First-principles data

1. interstitial H near the interface of amorphous HfO2 on amorphous Al2O3, 1.4 Å into the amorphous Al2O3 from interface 2, bonded to 1 O at charge +1, bonded to 2 Hf at charge -1: HSE (remark: one site in one model; the H stays a proton, with its electrons on the stack's own atoms; not converged with the cell's size; its depth differs with its charge; this method missed its lab check) U_eff (q = 0) -2.64 eV
2. substitutional N at the O site in amorphous InGaZnO₄, O site originally coordinated by Ga (1.81 Å), Zn (2.00 Å) and In (2.10 Å): HSE06 (relaxed in HSE06) (remark: a learned potential made the glass; not checked against measurements, and a related check on crystals missed; one site in one model) correlation energy U including structural relaxation -0.07 eV
3. interstitial O in amorphous In-Ga-Zn oxide (In:Ga:Zn = 1:2:1), at a site where it rests at charge 0 as a peroxide ion, with O bonded to Ga at 1.89 Å, Zn at 2.09 Å, and O bonded to Zn at 2.03 Å, In at 2.16 Å: HSE (remark: a learned potential made the glass; not checked against measurements, and a related check on crystals missed; a single hole may be bound too weakly; one site in one model; a lower form of another sort isn't counted) correlation energy U including structural relaxation -1.66 eV
4. threefold-coordinated Ge atom bonded to two Ge and one O, close to the HfO₂/Ge(001) interface, 0.3 Å deep in Ge, interface 2, bottom Ge(001)/HfO₂ interface: TASK (remark: one site in one model; the same calculation in HSE06 failed its lab check on Si and SiC) U_eff (q = 0) 0.44 eV
5. interstitial H near the interface of SiO2 on Si0.75Ge0.25(001) strained to Si, 0.9 Å into the Si0.75Ge0.25 from interface 2, bonded to 2 Si at charge +1, bonded to 1 Si at charge -1: HISS (remark: one site in one model; the same calculation in HSE06 missed its lab check) U_eff (q = 0) -0.31 eV
6. missing O atom near the interface of amorphous Al₂O₃ with amorphous SiO₂, 4-coordinated site (all Al) in amorphous Al₂O₃, 5.2 Å away from interface 1: HSE (remark: one site in one model; not converged with the cell's size; this method missed its lab check) U_eff (q = -1) -0.57 eV
7. O at an interstitial site in amorphous In-Zn oxide (In:Zn = 1:3 at. ratio), at a site where it rests at charge 0 as a peroxide ion, with O bonded to Zn at 1.94 Å, Zn at 2.09 Å, In at 2.42 Å, and O bonded to Zn at 2.01 Å, In at 2.16 Å, Zn at 2.50 Å: HSE (remark: a learned potential made the glass; not checked against measurements, and a related check on crystals missed; a single hole may be bound too weakly; one site in one model) correlation energy U including structural relaxation -0.49 eV
8. interstitial O in amorphous In-Ga oxide (In:Ga = 3:1), at a site where it rests at charge 0 as a peroxide ion, with O bonded to In at 2.11 Å, In at 2.13 Å, and O bonded to In at 2.12 Å, Ga at 2.14 Å: HSE06 (relaxed in HSE06) (remark: a learned potential made the glass; not checked against measurements, and a related check on crystals missed; one site in one model; includes a lasting rearrangement of the glass) correlation energy U including structural relaxation -1.08 eV
9. O interstitial near the amorphous Al₂O₃/amorphous InGa₃Zn₂O₈ interface, depth of 2.9 Å in amorphous Al₂O₃ from interface 2, 2 O neighbor(s) in charge state +2, 3 Al neighbor(s) in charge state -2: HSE (remark: one site in one model; this method missed its lab check) U_eff (q = +1) 1.32 eV, U_eff (q = 0) 0.77 eV, U_eff (q = -1) -0.18 eV
10. interstitial H near the interface of nitrided SiO2 on 4H-SiC(11-20), depth of 3.8 Å in amorphous SiO₂ from interface 2, 1 N neighbor(s) in charge state +1, 1 Si neighbor(s) in charge state -1: HISS (remark: one site in one model; its depth differs with its charge; the same calculation in HSE06 missed its lab check) U_eff (q = 0) -2.73 eV
11. an O vacancy near the interface of monoclinic HfO2(001) on amorphous SiO2, 0.7 Å into the monoclinic HfO2 from interface 1, at a site bonded to 2 Hf: r²SCAN (remark: one site in one model; the same calculation in HSE06 missed its lab check) U_eff (q = +1) 0.66 eV
12. missing O atom near the interface of amorphous Al₂O₃ with amorphous InGaZn₄O₇, distance to interface 2 = 1.4 Å, in a-InGaZn₄O₇, nearest neighbors 2 × In, 2 × Zn: TASK (remark: one site in one model; not converged with the cell's size; a lower structure may be missing; the same calculation in HSE06 missed its lab check) U_eff (q = +1) -0.58 eV
13. near-interface Ge dangling bond with two O and one Ge back-bonds at GeO₂ on Ge(001) (model 2), at a depth of 1.2 Å in amorphous GeO₂ from interface 1: HISS (remark: one site in one model; the same calculation in HSE06 missed its lab check) U_eff (q = 0) -0.09 eV
14. O-vacancy defect near the interface between SiO₂ and GaN(11̄00), 2-coordinated site (all Si) in amorphous SiO₂, 3.5 Å away from interface 2: HISS (remark: one site in one model; the same calculation in HSE06 missed its lab check) U_eff (q = +1) -0.87 eV
15. a Ga vacancy near the interface of Al2O3 on GaN(0001), 1.6 Å into the GaN from interface 2, the N face, (000-1), of GaN against Al2O3, at a site bonded to 4 N: HISS (remark: one site in one model; not converged with the cell's size; the same calculation in HSE06 missed its lab check) U_eff (q = -2) 0.68 eV
16. interstitially incorporated O₂ molecule in amorphous indium-zinc oxide (In:Zn molar ratio of 1:1), void-adjacent site whose q = 0 configuration is triplet O₂ with neither O metal-bound: DD-PBE0 (remark: a learned potential made the glass; not checked against measurements, and a related check on crystals missed; one site in one model) correlation energy U including structural relaxation 2.12 eV
17. N vacancy near the interface of a SiO₂ layer on top of Si₃N₄, 3-coordinated site (all Si) in amorphous Si₃N₄, 6.2 Å away from interface 2: TASK (remark: one site in one model; the same calculation in HSE06 missed its lab check) U_eff (q = -1) 0.15 eV, U_eff (q = -2) 0.14 eV
18. H_i near the m-ZrO₂(001)/a-SiO₂ interface, depth of 6.3 Å in amorphous SiO₂ from interface 1, 1 O neighbor(s) in charge state +1, 1 Si neighbor(s) in charge state -1: HSE (remark: one site in one model; its depth differs with its charge; this method missed its lab check) U_eff (q = 0) -1.27 eV
19. missing O atom near the interface of amorphous ZrO₂ with amorphous Al₂O₃, distance to interface 2 = 0.6 Å, in a-ZrO₂, nearest neighbors 1 × Al, 3 × Zr: r²SCAN (remark: one site in one model; a nearby site is lower; a lower state of another sort isn't counted; a lower structure may be missing; the same calculation in HSE06 missed its lab check) U_eff (q = +1) 0.03 eV
20. O at an interstitial site in amorphous In-Zn oxide (In:Zn = 1:5 at. ratio), at a site where it rests at charge 0 as a peroxide ion, with O bonded to Zn at 1.99 Å, In at 2.21 Å, and O bonded to Zn at 2.03 Å, In at 2.20 Å, In at 2.47 Å: DD-PBE0 (remark: a learned potential made the glass; not checked against measurements, and a related check on crystals missed; a single hole may be bound too weakly; one site in one model; includes a lasting rearrangement of the glass) correlation energy U including structural relaxation -0.92 eV
21. interstitially incorporated O₂ molecule in amorphous indium-zinc oxide (In:Zn molar ratio of 2:1), at a site beside a void where it rests at charge 0 as a triplet O2 molecule, with O bonded to Zn at 2.33 Å, and O bonded to Zn at 2.35 Å: DD-PBE0 (remark: a learned potential made the glass; not checked against measurements, and a related check on crystals missed; one site in one model; includes a lasting rearrangement of the glass) correlation energy U including structural relaxation 0.28 eV
22. one N atom replacing one O atom in amorphous In-Ga oxide (In:Ga atomic ratio 1:1), parent site O, CN = 3: Ga (1.83 Å), In (2.11 Å), In (2.16 Å): HSE06 (relaxed in HSE06) (remark: a learned potential made the glass; not checked against measurements, and a related check on crystals missed; one site in one model) correlation energy U including structural relaxation 0.10 eV
23. N_O defect in a-In-Ga-Zn-O with a cation ratio of In:Ga:Zn = 3:2:1, site mean: HSE (remark: a learned potential made the glass; not checked against measurements, and a related check on crystals missed; a single hole may be bound too weakly) correlation energy U including structural relaxation 0.03 eV
24. a Ga dangling bond (backed by three N) near the interface of SiO2 on the polar faces of Al0.25Ga0.75N, 0.5 Å into the Al0.25Ga0.75N from interface 1, the metal face, (0001), of Al0.25Ga0.75N against SiO2: HSE (remark: one site in one model; this method failed its lab check on Si and SiC) U_eff (q = 0) 0.51 eV